Calculated properties

crystal, case, functional, remark, "direct nonradiative multiphonon electron capture cross section at T = 300 K, initial charge state 0 [cm²]"
m-hafnium oxide, "interstitial carbon atom (C_i), spin magnetic moments of 0 and 1 μB in charge states 0 and -1, respectively, metastable in charge state -1", DD-r2SCAN + one-dimensional multiphonon theory with HSE06 coupling, "a lower electronic state was found; one charge is never the lowest (negative U); such values missed their lab check badly, and real capture can be far faster", 7e-16